Computed values

Ga₂Te₅ (#36) was studied in SevenNet-l3i5+D3(BJ) (machine-learned potential), where its volume equals 31 Å³/atom.
Within r²SCAN+rVV10, a sheet of CoPtSe₄ is found to have a density of states within about 0.4 eV of the Fermi level of 0.697 states/eV per atom.
Pb incorporated on the Ge sublattice in A15 Cr₃Ge (1 in 8) was studied in r²SCAN+rVV10, where its substitution energy equals 3.4 eV.
Within DFT (r2SCAN), NbRhAu (#107) is found to have a lattice constant a of 3.373 Å and a lattice constant c of 8.644 Å.
Within r²SCAN-L, Sb substituting for Pt in PtTeCl2 (P21/m) (1 in 8) is found to have a net spin moment of the cell of 1 μB and a largest spin moment on one atom of 0.150 μB.
Within DFT (PBEsol), the (010) surface of Bi4S5Se (C2/m) (8.1 Å film) is found to have an electron affinity of 4.6 eV.
Within DFT (PBEsol), a neutral C interstitial in Y3PtGa3Sn2 (P31m) (27-atom cell, from the pure elements) is found to have a formation energy of 1.6 eV.
Within DFT (r2SCAN), a (010)-oriented CaAuInGa surface (#36) (5.3 Å film) is found to have a density of states within about 0.2 eV of the Fermi level of 0.623 states/eV per atom.
Within DFT (r2SCAN), Mn incorporated on the Cr sublattice (site 2 of 3) in Cr₃WMo₂C₆ (#156) (8.33% Mn) is found to have a lattice constant a of 2.826 Å, a lattice constant c of 16.21 Å, a mean distance from the doped site to its 6 nearest neighbours of 2.054 Å and a change in volume per atom of -0.168 %.
Hf₂NbWC₃ (#2) was studied in DFT (r2SCAN), where its mean distance from Nb to its 4 nearest neighbours equals 2.177 Å.
Within MACE-MPA-0 (machine-learned potential), a (112̄0)-oriented Sc₄Pt₂CuZn surface (#166) (11.5 Å film) is found to have a surface energy of 1.1 J/m2.
Within r²SCAN+SOC, IrCu₂Al₄ (#65) (remark: doubtful: it includes the strain energy of another functional's geometry) is found to have a formation energy of -0.5 eV/atom.
The (11-20) surface of Sc2SnN (R-3m) (6.5 Å film) was studied in hybrid DFT (HSE06), where its work function equals 3.3 eV.
Within HSE12s, Zn incorporated on the Au sublattice in Mg₂RhAu (#123) (1 in 8) is found to have a density of states within about 0.4 eV of the Fermi level of 0.249 states/eV per atom.
MgScNO (#123) was studied in HISS, where its volume equals 10 Å³/atom.
NaLiB₂C₂ (#25) was studied in RPA@r²SCAN, where its energy of mixing from NaBC and LiBC in the P-6m2 structure equals 30.27 meV/atom.